BaRhTeO6, (11-20) film, about 8 Å thick (on the ordered crystal's own axes), with S for the outermost O by GGA-PBEsol → mean distance to the nearest neighbour 2.071 Å, height between the outermost atoms 8.532 Å, distance from a replaced site to the nearest atom of the rest of the film 2.201 Å
monoclinic Au7AgIn2Sn2 (C2/m, No. 12) by r2SCAN+SOC → density of states within about 0.4 eV of the Fermi level 0.352 states/eV per atom
(100) orthorhombic gadolinium chromite surface, 11.0 Å thick film by HISS (remark: not the ground state) → electron affinity 2.48 eV
NaLuPo2 (R-3m), (11-20) surface, 6.6 Å film by HSE → computed smallest direct gap 1.237 eV
monoclinic TiMoNi4Si9 (Cm, No. 8) by HISS → density of states within about 0.4 eV of the Fermi level 0.269 states/eV per atom
monoclinic LaY5Ir2O14 (C2/m, No. 12) by r²SCAN → net moment 0.18 μB per atom
orthorhombic AgAl (Pmmn, No. 59), neutral vacancy on the Ag sublattice, 32-atom supercell by TPSS → density of states within about 0.4 eV of the Fermi level 0.270 states/eV per atom
MgY2S3, (100) film, about 8 Å thick ({110} on the underlying cubic axes), with Dy for the outermost Y by GGA-PBEsol → density of states within about 0.2 eV of the Fermi level 1.284 states/eV per atom, spin polarisation near the Fermi level -66.99 %, largest spin moment on one atom 4.484 μB
hexagonal ZrTa2 (P63/mmc, No. 194) by TM → density of states within about 0.4 eV of the Fermi level 1.479 states/eV per atom
rhombohedral La8Ir3Te4Se (R-3m, No. 166), neutral vacancy on the Ir sublattice, 32-atom supercell, elemental reference states by GGA-PBEsol → defect formation energy 1.55 eV
ScNi, film, in (110) orientation,, roughly 9 Å in thickness, outermost Ni sites occupied by Pt by LDA → density of states within about 0.2 eV of the Fermi level 0.677 states/eV per atom
(110) tetragonal Zr5Ru surface (P4/mmm, No. 123), 9.2 Å thick film by EV93 → density of states within about 0.2 eV of the Fermi level 1.199 states/eV per atom